Computed values

At the r2SCAN+rVV10 level, trigonal H4 S5 Sr3 (P-3m1) shows a density-of-states mass of the electrons of 2.16 mₑ, an electron mass in the lightest direction of 0.61 mₑ, an electron mass in the heaviest direction of 4.88 mₑ, an electrons' distance to the next band at their edge of 0.73 eV, a density-of-states mass of the holes of 2.50 mₑ and a hole mass in the lightest direction of 1.14 mₑ.
According to harmonic phonons (r2SCAN+U, with PBEsol+U's Born charges), monoclinic Co3 Li2 O6 (C2/m) (element: Li) has a lowest optical phonon at Γ (negative if imaginary) by r2SCAN+U of 213 cm⁻¹, a highest phonon at Γ without the LO shift by r2SCAN+U of 628 cm⁻¹, a lowest phonon among the waves that double the cell (negative if imaginary) by r2SCAN+U of 64 cm⁻¹, a most imaginary phonon (negative, or 0 if there is none) by r2SCAN+U of 0 cm⁻¹, a top of the phonon spectrum by r2SCAN+U of 684 cm⁻¹ and a mean phonon frequency by r2SCAN+U of 431 cm⁻¹.
At the r2SCAN meta-GGA level, Y4PdGa12 (Im-3m) shows a formation energy of -0.64 eV/atom.
At the HSE06 hybrid DFT level, NaF3 (R-3m) shows a theoretical least direct gap of 4.25 eV.
According to the learned potential PET-MAD, at its own relaxed structure and not DFT's, tetragonal Ga2 Mg1 Mo1 (I4/mmm) has a volume in a learned potential, at its own relaxed structure of 15.27 Å³ per atom, a formation energy in a learned potential, at its own relaxed structures of -0.106 eV per atom and an energy above rivals in a learned potential, at its own relaxed structures of 94 meV per atom.
At the PET-OMAD, anharmonic (SCPH), static frequency at 300 K (on a structure that the potential relaxed and DFT didn't) level, RbBiTe2 (R-3m) (temperature: 300) shows a static frequency of the lowest optical mode at Γ at 300 K by SCPH in a learned potential of 51 cm⁻¹.
According to r2SCAN meta-GGA, tetragonal Rh1 Si2 Tc2 (I4/mmm) has a density of 9.06 g/cm³, a cohesive energy of 5.95 eV/atom and a states at Fermi level of 0.58 per eV per atom.
At the r2SCAN+rVV10 level, rhombohedral Br1 Cl2 Cs1 (R-3m) shows a density of 3.70 g/cm³, an energy above competing phases of -59 meV/atom and a cohesive energy of 2.56 eV/atom.
At the r2SCAN+rVV10 level, hexagonal Au1 Ba1 H1 (P-6m2) shows a density of 7.34 g/cm³, an energy above competing phases of 229 meV/atom and a cohesive energy of 3.26 eV/atom.
At the r2SCAN+rVV10, averaged at 300 K level, SrIn2P2 (P63/mmc) shows a mean hole mass of 0.19 mₑ.
According to DD-r2SCANH with spin-orbit coupling, orthorhombic Br1 Ca1 S2 Sb1 (Pnma) has an excess of the least direct gap over the band gap by DD-r2SCANH of 0.02 eV.
At the r2SCAN, averaged at 300 K level, AgAlS2 (P-4m2) shows a mean hole mass of 1.67 mₑ.
At the DFT (PBE) level, trigonal Ca2 Cd2 N1 (P-3m1) shows a density of 4.54 g/cm³, an energy above competing phases of 4 meV/atom, a cohesive energy of 2.62 eV/atom and a states at Fermi level of 0.35 per eV per atom.
According to r2SCAN meta-GGA, monoclinic As1 Bi1 O4 (P2_1/m) has an electronic permittivity of 4.14.
According to a learned potential, rhombohedral Cu2 Li2 Si2 Y1 (R-3m) (pair: Cu Li) has a cost of the cheapest exchange of two atoms by a learned potential of 0.65 eV and a height of the lowest other order in a small cell by a learned potential of 61 meV per atom.
According to r2SCAN meta-GGA, hexagonal Ge2 Hf3 Tc3 Zn1 (P-62m) has a magnetic moment of 0.00 μB/atom.
According to DFT (PBEsol), Li3Ru2CuSi2 (P-4m2) has a formation energy of -0.41 eV/atom.
At the r2SCAN meta-GGA level, LiMo2Al5 (P4/mmm) shows a highest zone-centre line's slope with pressure of 4.59 cm⁻¹ per GPa, a highest zone-centre line's Grüneisen parameter of 1.21, a highest Raman-active line's slope with pressure of 4.39 cm⁻¹ per GPa, a least Grüneisen parameter of a zone-centre line above 50 cm⁻¹ of 1.20 and a bulk modulus under hydrostatic pressure of 137 GPa.
According to PBEsol with the coupling to phonons, rhombohedral C1 N1 Nb1 Ti1 (R3m) has a Sommerfeld coefficient γ of 4.97 mJ/(mol K²).
At the r2SCAN, of the electrons alone, at long wavelengths level, monoclinic Be1 Mg4 O25 Si10 (Cc) shows a refractive index of 1.515 and a birefringence of 0.016.
According to r2SCAN, for the best-conducting or the mean polarisation, Lu5SbTe4 (R-3m) (remark: above a zero of ε1 at 1.89 eV that is too damped to count) has an energy of the lowest plasmon for the best-conducting or the mean polarisation of 16.92 eV.
According to r2SCAN meta-GGA, tetragonal Li1 Si1 Ti1 (P4/nmm) has a density of 3.08 g/cm³, an energy above competing phases of 127 meV/atom, a cohesive energy of 4.09 eV/atom and a states at Fermi level of 0.46 per eV per atom.
At the r2SCAN+rVV10 level, Sr2C6P (P-3m1) shows a formation energy of -0.45 eV/atom.
At the r2SCAN meta-GGA level, rhombohedral Ge1 Hf2 N6 W1 (R3) shows a formation energy of -0.86 eV/atom.
At the HSE06 hybrid DFT level, tetragonal Al1 F3 H1 K1 (P4bm) shows a theoretical band gap of 7.45 eV.
At the DFT (PBEsol) level, hexagonal B1 Be1 Hf1 (P6_3/mmc) shows a phonon-limited resistivity at 300 K along the best direction of 11.53 μΩ cm, a ratio of the highest to the lowest resistivity by direction of 1.10, a phonon-limited resistivity at 77 K by Ziman's formula of 1.20 μΩ cm, a rise of the phonon-limited resistivity with temperature at 300 K of 0.46 % per K, a Drude lifetime of the electrons at 300 K of 12.2 fs and a plasma energy in PBEsol of 5.80 eV.
At the r2SCAN+D3 level, orthorhombic H4 Mg1 N2 (Ibam) shows a magnetic moment of 0.00 μB/atom.
At the PBEsol, quasi-harmonic to first order level, fergusonite TbNbO4 shows a mean linear thermal expansion at 300 K by PBEsol of 9.0 10⁻⁶/K, a mean linear thermal expansion from 300 to 1000 K by PBEsol of 10.2 10⁻⁶/K, a mean Grüneisen parameter at 300 K by PBEsol of 1.56 and a thermal pressure coefficient at 300 K by PBEsol of 4.03 MPa/K.
At the r2SCAN+rVV10 level, KSr3SbTe5 (R3m) (no spin) shows a theoretical band gap of 0.00 eV.
According to r2SCAN+rVV10, rhombohedral B1 K1 S2 (R-3c) (remark: without LO-TO splitting) has a highest zone-center phonon of 954 cm-1.
At the r2SCAN meta-GGA level, tetragonal Br1 O1 Y1 (P4/nmm) shows an electronic permittivity of 3.89.
At the r2SCAN meta-GGA level, orthorhombic La3 Pt2 Si1 (Cmcm) shows a root-mean-square Fermi velocity of 3.40 10⁵ m/s.